First-principles data

According to LC-ωPBE-D3(BJ)/SMD//B3LYP-D4, the aqueous cleavage of the Hf-O bond of Hf(OH)3-OHf(OH)3 (a cluster model of HfO2) by H3PO4 (3 further explicit waters, etchant at 1 mol/L, a path on which the metal first binds the new group) (remark: this method missed its lab check; includes the metal's uptake of water; the metal may hold too few waters; forms with a further bridge, which can be much lower, were left out) has a G_rel of the 1st TS (forming Hf–O bond, 25 °C, zero at separated reactants) of -98.9 kJ mol⁻¹, a free energy at 25 °C of the intermediate with the bond unbroken and a new non-aqua ligand on the metal centre, relative to the isolated reactants of -153.3 kJ mol⁻¹, a ΔG(isolated reactants → transition state 2) for cleavage of the Hf–O bond at 25 °C of -111.7 kJ mol⁻¹ and a free energy of the product complex with respect to the isolated reactants at 25 °C of -114.5 kJ mol⁻¹.
At the ωB97M-V/SMD//B3LYP-D4 level, aq. Br2 oxidation of GaCl2(H2O)-NH2 (Ga-N bond, GaN cluster model) (with 3 extra water molecules treated explicitly, 1 mol L⁻¹ etchant, oxidation via a multistep mechanism) (remark: this method missed its lab check; no saddle was found, so a constrained structure stands in for it; includes the metal's uptake of water; the metal may hold too few waters) shows a G_rel of the 1st TS (forming N–Br bond, 25 °C, zero at separated reactants) of 87.2 kJ mol⁻¹.
At the PBE0-D3(BJ)/SMD//B3LYP-D4 level, the SiH(SiH3)F-SiH3 silicon model cluster with its Si-Si bond oxidized by CH3C(O)OOH + HF in aqueous solution (3 additional explicit water molecules, 1 M preassociated etchant, stepwise oxidation) (remark: this method missed its lab check; in ωB97M-V/SMD it lies below a neighboring minimum, so is no barrier from that side) shows a ΔG‡(TS1) vs. separated reactants (Si–O formation + H transfer, 25 °C) of 37.6 kJ mol⁻¹.
At the PBE0-D3(BJ)/SMD//B3LYP-D4 level, the aqueous oxidation of the Ge-H bond of Ge(SiH3)(OH)2-H (a cluster model of SiGe) by H2O2 (3 further explicit waters, etchant at 1 mol/L, multistep oxidation) (remark: this method missed its lab check; in ωB97M-V/SMD it lies below a neighboring minimum, so is no barrier from that side) shows a free energy of TS1 with respect to the isolated reactants at 25 °C (Ge–O formation with 2 H transfers) of 75.2 kJ mol⁻¹.